First-principles data

hexagonal BaMnCO3F2 (P6_3/m, hexagonal), substitutional H on the O site, 1 in 18 by r²SCAN => total spin magnetic moment of the cell 31 Bohr magnetons, largest atomic spin magnetic moment 4.324 Bohr magnetons